Computed values

Calculations on La2CdCu (Pm) (with the lattice vectors of La2AuCu) with r²SCAN+D3(BJ)-ATM+SOC yield a density of states within about 0.2 eV of the Fermi level of 0.975 states/eV per atom and a mean Fermi velocity of 2.665 10⁵ m/s.
With DFT-PBEsol, we obtain for Na3Ag2AuC6 (C2/m) a static permittivity of 6.8.
With revPBE0, we obtain for TiPdGe (F-43m) (+1.5% biaxial strain in the (110) plane, other dimensions held) a calculated smallest direct gap of 2.554 eV, an energy relative to the unstrained cell of 8.524 meV/atom and a mean in-plane stress, positive in tension of 4.742 GPa.
With DFT-PBEsol, we obtain for Ta2Pb (I4/mmm) (-1.2% biaxial strain in the (110) plane) a volume of 19.1 Å³/atom.